Compound  System  Functional  Remark  Initial-state O 1s binding energy relative to the average for oxygen in the defect-free film [eV]  Initial-state chemical shift of the O 1s XPS binding energy from the same atom's defect-free value [eV]
a-InGaZnO4  O atom (bonded to 1 In and 3 Zn; 2.93 Å from the defect) at an O vacancy holding one H (charge -1; as H on metal; the missing O was bonded to 2 Ga and 1 Zn; nearest metals Zn at 1.6 Å, Ga at 1.8 Å, Ga at 1.9 Å, Zn at 3.2 Å and In at 3.3 Å)  r²SCAN  not checked against measurements; a learned potential made the glass; it may ionize in a larger cell; metals trap two of the electrons, and in HSE06 such forms are almost never as stable as charge +1; without the cell's charged background, about 0.2 eV higher per unit of positive charge; with the core hole its sign may differ  0.05  0.01